Computed values

At the r²SCAN on HSE06 geometries level, Hf on Si's site next to P on Si's site in β-Si3N4 (P63/m) (charge 0, spin 1/2, about C1 symmetry, nucleus: Si with 4 N at 1.68 to 1.76 Å, 2.93 Å from the atom with the most spin) (remark: this charge is never the stable one) shows a N↑ − N↓ in the atom's Voronoi cell of 0.070 electrons.

At the harmonic transition-state theory on RPBE//rev-vdW-DF2 level, the reaction Rh(EtCp)(chd)* → Rh(cyclo[CH2CHCHCHCHCH])(EtCp)* + H* on Rh(211) precovered with 1.1 (EtCp) per nm² (1.78 nm² cell, chd: 1,3-cyclohexadiene) (remark: may be too fast, as any rise to the separated fragments isn't counted) shows a log10 of the reactive uptake coefficient at 300 °C, excluding site blocking by the layer of -9.9.

According to transition-state theory on rev-vdW-DF2//r²SCAN+rVV10, the etch step (*Si)3CH + H(g) → (*Si)2CH2 + *Si• (H• breaking the C-Si back bond, from the C side) on H-terminated 4H-SiC(0001̄) (one H per surface C atom) (cell area 0.98 nm²) (remark: r2SCAN+rVV10 missed its lab check on barriers; a lower path may exist; on the hexagonally stacked one of this polytype's two terraces; semilocal DFT tends to lower or remove radicals' barriers) has a common logarithm of the rate in s⁻¹ per empty site for crossing the barrier from the gas at 1 Torr and 25 °C of -9.3, a common logarithm of the rate in s⁻¹ per empty site for crossing the barrier from the gas at 1 Torr and 250 °C of -3.1 and a common logarithm of the rate in s⁻¹ per empty site for crossing the barrier from the gas at 1 Torr and 600 °C of 0.2.

According to DFT (r2SCAN), a Ga atom (bonded to 4 O; 3.17 Å from the defect) at interstitial H (charge -1; as H on metal; nearest metals Ga at 1.7 Å, Ga at 1.8 Å, Ga at 2.7 Å, Ga at 3.2 Å and Ga at 3.2 Å) in amorphous indium-gallium oxide (1:5 In:Ga) (remark: such values missed their lab check; a learned potential made the glass; usually not the lowest form at this charge) has a ⁷¹Ga quadrupolar coupling constant C_Q of -22.5 MHz and a quadrupolar asymmetry parameter η_Q of 0.16.

According to LAK on r²SCAN geometries, an O atom (bonded to 3 Ga; 3.75 Å from the defect) at interstitial H (charge -1; as H on metal; nearest metals Ga at 1.8 Å, In at 2.0 Å, In at 2.1 Å, Ga at 3.0 Å and Ga at 3.6 Å) in amorphous In-Ga oxide (In:Ga = 1:2) (remark: such values missed their lab check; a learned potential made the glass; usually not the lowest form at this charge) has a ¹⁷O quadrupole coupling constant (C_Q) of 4.75 MHz.

At the DFT (r2SCAN) level, an extra Ni atom in amorphous AlN (mean over cells' lowest sites) (remark: not checked against measurements; a learned potential made the glass; charge or spin leaves the guest in some cells) shows a (0/−) level relative to the valence band maximum of 2.37 eV.

According to DD-r²SCAN, W at the Hf position next to Y at the Hf position (W_Hf–Y_Hf) in ordered Hf₀.₅Zr₀.₅O₂ (Pc) (ordered phase of the alloy, minimum-energy defect configuration at each q) (remark: the supercell may bias an open shell's anisotropy; not checked against measurements) has a dE_f/dε for biaxial strain in the (001) plane, tension positive, q = 0 of -39 meV/% and a strain coefficient of the formation energy for uniaxial stress along [100], tension positive, charge state q = 0 of -8 meV/%.

According to DFT-PBEsol, a 3-atom antimony cluster on oxygen-covered Mo(110) (1/2 monolayer, three-fold hollows, 2×1) (lowest energy found, reactions with the surface allowed) (remark: the same calculation in r2SCAN+rVV10 missed its lab check; it reacts with the surface, and a lower structure may well be missing) has a −E_form per atom of the adsorbed cluster, relative to isolated adatoms (positive = stable) of 0.44 eV and an energy released per atom on forming the adsorbed cluster from free gas-phase atoms (positive if exothermic) of 4.03 eV.

At the PBE0-D3(BJ)/SMD//B3LYP-D4 level, the aqueous cleavage of the Ge-Ge bond of GeH(GeH3)2-GeH3 (a cluster model of germanium) by OH⁻ with N(CH3)4⁺ (3 further explicit waters, etchant at 1 mol/L, its parts already together, direct path with no adduct) (remark: this method missed its lab check; the change with temperature is unreliable; ωB97M-V's barriers for Ge and SiGe are far above those from measured etch rates) shows a decadic logarithm of the Eyring–Polanyi rate per bond in s⁻¹ at 80 °C with the pre-formed etchant complex at 1 mol dm⁻³ of -3.6.

At the r²SCAN+rVV10 level, the reaction AsH2C(CH3)3(g) → AsHC(CH3)3* + H* (dissociative adsorption; AsHC(CH3)3 goes to the Ga atom and H to the P atom) at the two atoms of one dimer (bare Ga and bare P) on clean GaP(001)-2×4 with mixed dimers (cell area 2.36 nm²) shows a vibrational zero-point contribution to the energy barrier from the adsorbed state of -0.10 eV, a ΔE_ZPE of the TS, referenced to infinitely separated reactants of -0.08 eV, a ΔZPE of adsorption prior to reaction of 0.02 eV and a ZPE(product) − ZPE(separated reactants) of 0.01 eV.

According to hybrid DFT (HSE06), a single oxygen vacancy near the interface between (100)-oriented orthorhombic HfO₂ and the amorphous SiO₂ beneath it (a-SiO₂ side, 5.9 Å from interface 2, site with 2 Si nearest neighbors) (remark: one site in one model; a metastable level; this method missed its lab check; includes rebonding) has a vertical charge transition level (+2 → +1, at the charge-+2 geometry) above the valence band edge of orthorhombic HfO₂ of 5.25 eV, a relaxation energy after the vertical transition from charge +2 to +1 of 2.90 eV and a configuration-coordinate difference ΔQ between the +2 and +1 charge states of 12.4 amu^½ Å.

According to transition-state theory with Eckart tunneling on r²SCAN-D4//ωB97X-D3(BJ), the homogeneous gas-phase protolytic reaction between GeCl₄ and CH₃CH₂OH producing GeCl₃OCH₂CH₃ and HCl (remark: the same calculation in ωB97M-V missed its lab check on rates) has a log10 rate constant (cm3 molecule-1 s-1, 100 °C, high-P limit) of -21.9, a log10 rate constant (cm3 molecule-1 s-1, 200 °C, high-P limit) of -20.4, a log10 rate constant (cm3 molecule-1 s-1, 300 °C, high-P limit) of -19.4 and a log10 rate constant (cm3 molecule-1 s-1, 400 °C, high-P limit) of -18.6.

At the PBEsol ΔSCF on HSE06 geometries level, an N atom (bonded to 3 Ga at 1.83 to 1.84 Å; 2.1 Å from the defect's centre; 4.2 Å into the GaN from the interface at the Ga face (0001) of GaN) at a Ga vacancy (charge -3; 3.4 Å into the GaN from the interface at the Ga face (0001) of GaN) in a stack of Al2O3 on GaN(0001) (remark: atoms' shifts narrowly missed their lab check; one small model of the interface; the glass has partly ordered; includes a wider rearrangement of the stack) shows a ΔBE (N 1s, same atom, with defect minus without) of -2.33 eV, an initial-state part of the defect-induced N 1s BE shift (same atom, with vs. without the defect) of -2.38 eV and a final-state contribution to the N 1s core-level shift relative to the same atom without the defect of 0.05 eV.

According to RPBE//r²SCAN+rVV10, the etch step (*Ge)(*GeH)2GeF + HF(g) + NH3(g) → (*GeH)2GeF2 + *GeH + NH3(g) (HF breaking the Ge-Ge back bond, with NH3 as the proton's relay) on Ge(110) with a single hydrogen atom chemisorbed on each first-layer germanium atom (cell area 1.36 nm²) (remark: r2SCAN+rVV10 missed its lab check on barriers; a higher saddle may lie on the way; a lower path may exist; the saddle covers only a later part of the step) has an intrinsic activation barrier (referenced to the adsorbed reactants) of 1.95 eV and a transition-state energy relative to the separated reactants of 1.35 eV.

According to r²SCAN+rVV10//rev-vdW-DF2, Ru(hfac)2(CO)2 adsorbed on Ru(0001) precovered with 13.2 Al per nm² (1.59 nm² cell, hfac: hexafluoroacetylacetonate) (remark: the same calculation in rev-vdW-DF2 missed its lab check on clean surfaces; the surface itself rearranges; an adsorbed state may be short-lived; the search may have missed a lower arrangement of the layer; the clean surface was searched harder than the layer) has a change in adsorption energy relative to the clean surface (positive = weaker binding) of 1.24 eV.

At the r²SCAN molecular dynamics level, the recoil ejection of HfF4 from the surface of fluorine-modified monoclinic HfO₂(1̄11) (formerly bare, O substituted by 2 F, 5.3 per nm²) (one trajectory at a recoil energy of 15.76 eV, collective outward-normal kick to HfF₄ including bridging ligands, 3 Hf-O, 1 Hf-F and 4 F-Hf surface bonds, Hf 1.86 Å below the highest atom, 1.31 nm² cell, 0 K) (remark: may be off, as the trajectory didn't conserve energy well) shows an ejection angle from the surface normal as the HfF₃ clears the surface of 30 degrees, a translational kinetic energy of HfF₃ parallel to the surface at the moment of escape of 0.50 eV, an E_kin (rot. + vib.) of the outgoing HfF₃ as it escapes the surface of 0.76 eV, a total kinetic energy of the slab atoms at the moment the HfF₃ comes clear of 2.31 eV and a largest substrate-atom displacement u_max at the instant the emitted HfF₃ gets clear of 2.09 Å.

According to PBEsol on HSE06 geometries, Zr at the Si position next to Zr at the Si position (Zr_Si–Zr_Si) in alpha-quartz SiO₂ (P3₂21) (charge +1, spin 1/2, about C1 symmetry, nucleus: Zr with 4 O at 1.91 to 2.10 Å, part of the defect, 2.1 Å from the atom with the most spin) has a N↑ − N↓ in the atom's Voronoi cell of -0.005 electrons.

At the optB88-vdW on rev-vdW-DF2 geometries level, an ordered monolayer of the phosphonic acid C6H6F9O3P (R-PO(OH)2 → RPO3H* + ½ H2, R = 1H,1H,2H,2H-perfluorohexyl) on bare Ir(111) substrate (molecular coverage 2.24 nm⁻², 1 per periodic cell) (remark: this kind of calculation missed its lab check; such changes were mostly too negative; noisy by about 0.05 eV) shows a work function shift ΔΦ on coating of -0.86 eV.

According to PBEsol (partly with r²SCAN force constants) + T-matrix and Boltzmann transport, Mg at the Ga position (Mg_Ga) in α-Ga₂O₃ (R3̄c) (q = +1, without phonon-carrier scattering, orientational average) (remark: the same calculation in r2SCAN missed its lab check on dopants that give free carriers; the defect's scattering is probably a little low) has a lattice heat conductivity for 1 × 10¹⁷ defects per cubic centimetre at room temperature of 15.2 W/(m·K), a 300 K lattice thermal conductivity at a defect density of 1E18 cm-3 of 15.2 W/(m·K), a phononic thermal conductivity at room temperature with 1 × 10¹⁹ defects per cubic centimetre of 15.0 W/(m·K), a κ_ph (T = 300 K, N_def = 1 × 10²⁰ cm⁻³) of 13.1 W/(m·K) and a lattice thermal conductivity κ_L (300 K, 1e21 defects/cm³) of 7.59 W/(m·K).

According to RPBE, TiSi₂ (Fddd) (C54 phase, lattice parameters b < a < c, loaded normal to the (010) planes, cell laterally clamped) (remark: not checked against measurements; in r2SCAN an instability sets in before the peak) has an ideal strength with lateral strains fixed at zero (first peak in true stress) of 26.3 GPa and an engineering tensile strain at peak stress of 21 %.

At the r²SCAN-D4//ωB97X-D3(BJ) level, gaseous MgCp(OSiMe3) (name: (cyclopentadienyl)(trimethylsiloxo)magnesium) (remark: not checked against measurements; this method's vertical and adiabatic electronic energies are in an impossible order, so at least one is poor) shows an IE_v of 8.22 eV and an IE_ad (rearranged cation structure) of 8.39 eV.

At the LAK ΔSCF on r²SCAN geometries level, the metal atom (of those within 4 Å) whose 1s level changes most at an O vacancy (charge +2) in amorphous gallium-zinc oxide (5:1 Ga:Zn) (remark: not checked against measurements; a learned potential made the glass; without the cell's charged background, about 0.2 eV higher per unit of positive charge; some sites include a lasting rearrangement of the glass) shows an avg. ΔBE(Ga 2p) (28 Ga sites, vs. mean Ga BE of the defect-free film) of 0.48 eV, a lowest shift in Ga 2p core-electron binding energy (ΔCEBE) among 28 gallium sites, measured from the gallium mean in the defect-free film of -0.21 eV, a Ga 2p binding energy minus its mean over Ga atoms in the defect-free film, highest of 28 sites where the atom in question is Ga of 1.16 eV, a Ga 2p ⟨ΔE_b⟩ over the 22 sites with bonds to 4 O (zero at the mean Ga binding energy of the film without defects) of 0.55 eV and a Ga 2p ⟨ΔE_b⟩ over the 5 sites with bonds to 5 O (zero at the mean Ga binding energy of the film without defects) of 0.08 eV.

According to PBEsol on HSE06 geometries, Fe at the Ga position next to S at the N position (Fe_Ga–S_N) in wurtzite GaN (charge 0, spin 2, about Cs symmetry, nucleus: Ga with 4 N at 1.92 to 1.97 Å, 2.88 Å from the atom with the most spin, mean of 2 alike) has a C_Q(⁶⁹Ga) of 4.57 MHz and a N↑ − N↓ in the atom's Voronoi cell of 0.008 electrons.

At the DFT (r2SCAN) level, Si (P63/mmc) (hexagonal-diamond structure, in shear on (10-10) along [-12-10], other stresses relaxed) shows a shear modulus G at small strain of 74 GPa.